Computed values

According to the study of a defect (r2SCAN+rVV10, against HSE06's band edges), a H interstitial defect (H_i) in rhombohedral ordered Ga0.5Al0.5Te (#160) has a defect formation energy E_f (E_F at midgap, most favorable chemical potentials) of 0.87 eV. At the r2SCAN+U level, monoclinic Ba7CaCu4Ir4O24 (#3) shows a net magnetization of 0.00 μB/atom. At the r2SCAN level, CaGd3Tb4N8 (R-3m) shows an incompressibility of 152 GPa. At the HSE06 level, trigonal In10Ga4Se21 (#159) shows a computed band gap of 1.34 eV. According to r2SCAN, rhombohedral ScZr3C2 (#166) has a volumetric mass density of 5.44 g/cm^3, a formation energy ΔE_cp relative to the most competing phases of 53 meV/atom, a crystal binding energy relative to isolated atoms of 6.74 eV per atom and a Fermi-level density of states of 0.43 per eV per atom. At the r2SCAN+rVV10 level, cubic KIn3Te5 (#198) shows an E_form of -0.59 eV per atom. According to HSE06+D3, wurtzite magnesium telluride has a net magnetization of 0.00 μB/atom. According to HSE06, monoclinic elemental silicon (Si) (#12) has a computed min. direct gap of 0.53 eV. In experiments on Si (Fd-3m), the smallest direct gap is 3.4 eV (298 K, at Γ). At the r2SCAN level, monoclinic HoTi31C31H (#12) shows a volumetric mass density of 5.09 g/cm^3 and a Fermi-level density of states of 0.174 per eV per atom. According to r2SCAN+U, the (10-12) face of hexagonal CuIrO2 (#194) has an electron work function of 5.50 eV. At the r2SCAN+U level, rhombohedral Hf2TaV3O14 (#148) shows a net magnetization of 0.00 μB/atom. According to r2SCAN, NiB4 (R-3m) has an E_form of -0.03 eV per atom.